Computed values

Q: What does PW91 give for BGaP₂ in #115?
A: The E_form is -0.20 eV/atom.